Calculated properties

PbPo(BO3)2 (R-3) was studied in HSE, where its calculated minimum direct energy gap equals 4.52 eV. Within our DFT code (PBEsol), TiN: the TiN(001) surface with 2 Cl and 1 H added, and 1 Ti removed, structure 23adff is found to have an E − E_start of -2.30 eV. B(SC(C)C)3 (T = 100 °C) was studied in our DFT code (PBE-D3), where its energy of the transition state on the oxide equals 0.56 eV, its energy change for the reaction on oxide equals -0.22 eV and its log₁₀ of the selectivity S for oxide equals -3.35. InGaS₃ (P-3m1) was studied in HSE06+D3, where its volume equals 22 Å3/atom. Sm3Sc3Pd2Pt (P-62m) was studied in r²SCAN, where its density equals 7.83 g/cm³, its energy relative to competing phases equals 35 meV/atom and its N(EF) equals 1.06 per eV per atom. Within VASP (PBEsol with hybrid band edges), Si, doped with 10^16.1 cm⁻³ In and 10^20 cm⁻³ Sn, grown at 610 °C with 10^0 bar of hydrogen is found to have a decimal logarithm of the hole number density per cubic centimetre of 16.07, an acceptor ionization energy EA of 0.0977 eV, a log10 of the number of compensating elementary charges per cm³ of 12.18 and a chemical potential excess over saturation of 0.364 eV. the +0.5%-strained H–Si(O)–CH₂–Si–OCH₃ dimer configuration was studied in GGA-PBE, where its destabilisation due to strain and steric congestion equals 1.21 eV per dimer and its IE equals 3.84 eV. Within VASP (HSE06 on PBE+U geometries), Si in Al6Ga30N36 is found to have a trap energy measured from the top of the valence band of 2.259 eV, a DLTS peak temperature Tm of 2210 K, a luminescence energy E_lum of 1.01 eV and a radiative electron capture rate constant of 0.112 10⁻¹³ cm³/s.